O vacancy filled by one H in amorphous In-Ga-Zn oxide, In:Ga:Zn atomic ratio 2:1:2, E_F at the conduction band edge, referenced to half the total energies of O2 and H2
functional: r2SCAN
remark: a learned potential made the glass; not checked against measurements
standard deviation over sites of the formation energy (charge +1): 0.32 eV